DFT results

reaction AlClI2(a) → AlClI(a) + I(a) on Al-terminated γ-TiAl(110); harmonic transition-state theory on optB88-vdW//rev-vdW-DF2 (remark: the same calculation in rev-vdW-DF2 missed its lab check on barriers; no saddle was found on the path); decadic logarithm of the forward rate coefficient in s⁻¹ at 200 °C 12.6; decadic logarithm of the forward rate coefficient in s⁻¹ at 300 °C 12.8; decadic logarithm of the forward rate coefficient in s⁻¹ at 400 °C 12.9; log10(k_rev/s⁻¹) at 300 °C, per site at unit coverages 12.5; base-10 logarithm of the reactive sticking coefficient at 300 °C 0.0
FeB-type HfSi (Pnma); r2SCAN meta-GGA (remark: not checked against measurements); ballistic conductance per unit area across the (111) plane 0.242 ×10¹⁵ S/m²; direction-averaged specific Sharvin conductance 0.237 ×10¹⁵ S/m²
freestanding (011)-oriented monoclinic ZrO2 (P21/c) thin film with a thickness of 8 cation layers, 1 H2O adsorbed on each surface per 38 Å² cell; r2SCAN+rVV10 (remark: not checked against measurements); mean metal–ligand bond distance ⟨d⟩ in metal layer 1 numbered from the surface and averaged over the two faces 2.099 Å; mean metal–ligand bond distance ⟨d⟩ in metal layer 2 numbered from the surface and averaged over the two faces 2.140 Å; mean metal–ligand bond distance ⟨d⟩ in metal layer 3 numbered from the surface and averaged over the two faces 2.140 Å; mean metal–ligand bond distance ⟨d⟩ in metal layer 4 numbered from the surface and averaged over the two faces 2.141 Å
rutile TiO2 with 1 Al for Ti and 1 F for O in 8 formula units, lowest arrangement found, (110) film clamped to the lattice of RuO2, space group Cm, the ideal rutile cell's axes a ≤ b, single domain at 0 K and fixed strain; DFT (PBEsol) (remark: the same calculation in r2SCAN+rVV10 missed its lab check; the cell is polar, so this may be a frozen ferroelectric's response; undoped rutile TiO2 comes out much too soft); average static dielectric constant 112; out-of-plane static κ 151; static dielectric constant along a 109; static permittivity in the b direction 109; c-axis static dielectric constant 117
the gas-phase dissociative electron attachment e⁻ + SiMe3I → SiMe3⁻ + I; PBE0-D3(BJ)//ωB97X-D3(BJ) (remark: not checked against measurements); 0 K thermochemical limit for the reaction 2.77 eV
gas-phase reaction TeH(CF3) → TeH + CF3; a collision-limit estimate on ωB97M-V//PBE0-D3(BJ) (remark: not checked against measurements; spin-orbit coupling is treated only roughly); log₁₀ of the upper-bound high-pressure-limit rate coefficient in s⁻¹ at 200 °C -6.2; log₁₀ of the upper-bound high-pressure-limit rate coefficient in s⁻¹ at 300 °C -2.2; log₁₀ of the upper-bound high-pressure-limit rate coefficient in s⁻¹ at 400 °C 0.7
(111)-cut slab of cubic HfO2 (P-43m) with 5 cationic layers and vacuum on both sides, at -3% biaxial strain, bare, held to its symmetry; one-shot HSE06 on r2SCAN+rVV10 orbitals and geometries (remark: this method missed its lab check; keeps its phase only while its symmetry is held; the k-mesh can miss a band edge); ionisation energy I from bulk Ev at the surface with positive bound charge 8.07 eV; ionization energy from the bulk VBM at the negative polar surface 8.65 eV
gas-phase oxidative addition RhCp(CO) + CH3OH → RhH(CH3O)Cp(CO); ωB97X-D3(BJ); Hirshfeld charge on Rh in the product 0.38 e
gas-phase reaction Ag(hfac)(C2H4) → Ag(hfac) + C2H4, hfac: hexafluoroacetylacetonato; a collision-limit estimate on r2SCAN-D4//PBE0-D3(BJ) (remark: not checked against measurements); log₁₀ of the upper-bound high-pressure-limit rate coefficient in s⁻¹ at 200 °C 2.9; log₁₀ of the upper-bound high-pressure-limit rate coefficient in s⁻¹ at 300 °C 5.5; log₁₀ of the upper-bound high-pressure-limit rate coefficient in s⁻¹ at 400 °C 7.4
a Si dangling bond (backed by three Si) near the interface of SiO2 on Si0.75Ge0.25(001) strained to Si, 0.8 Å into the Si0.75Ge0.25 from interface 2, total charge 0, reaction: Si• + H2O → Si-OH + H; HSE06 hybrid DFT (remark: one path at one site in one model; the bonds that change differ from those named; the released atom ends up bonded, not free; not checked against measurements); energy of the transition state relative to the final state 0.92 eV
elementary step MoO(OH)I2* + * → MoOI2* + OH* on Mo(321); RPBE//rev-vdW-DF2 (remark: a bond is so stretched that an adsorbate may be little more than its pieces; the barrier may be far too high, as the path may not begin at the reactant's lowest pose); barrier height from the adsorbed reactant to the transition state 0.28 eV
α-cristobalite SiO2(101) with 4.9 single silanols per nm², N atom (in C8H21HfN2O2; bonded to 2 C and Hf; one of 2 alike) of the adsorbed product of the step O-Hf(NEtMe)3* + glycol → O-Hf(NEtMe)2(OCH2CH2OH)* + HNEtMe (earlier: Hf(NEtMe)4 binds at O-H and loses NEtMe as HNEtMe), coverage 0.61 per nm²; HSE06 ΔSCF on r2SCAN+rVV10 geometries (remark: its lab check passed, but had no case like this; the product may have lower forms); N 1s core-level binding energy (CLBE, from the surface's pre-adsorption vacuum level, aligned to one measured peak) 403.05 eV